Computed values

- GeSi3C (P1), C-site O (next to 3 Ge and 1 Si), on 1 of 6 sublattice sites: GGA-PBEsol energy of substitution -2.92 eV
- SnBiSbTe4 (C2/m), two-dimensional crystal, 1-layer: r²SCAN+rVV10 theoretical minimum direct band gap 0.896 eV
- ordered AlAs0.5Sb0.5 (R3m), (11-20) face, 10.4 Å slab: GGA-PBEsol (remark: doubtful: it includes the strain energy of another functional's geometry) surface energy 0.65 J/m²
- cubic manganese hexafluorozirconate, Zr-site In, on 1 of 4 sublattice sites: GGA-PBEsol net spin magnetization integrated over the cell 19 μ_B, maximum local spin moment 4.520 μ_B
- niobium selenide (Nb2Se3) (P21/m), (010) face, 3.4 Å slab: GGA-PBEsol vacuum work function 4.70 eV
- Rh (Fm-3m), (001) surface, 15.2 Å film: GGA-PBEsol electronic DOS in a window of about ±0.2 eV centered on the Fermi energy 1.455 states/eV per atom
- Mg4ZnCdO6 (Pm): r²SCAN incompressibility 165 GPa
- ordered Sn0.25Ge0.75 (P3m1): MACE-MPA-0 (machine-learned potential) V/N 26.3 Å3/atom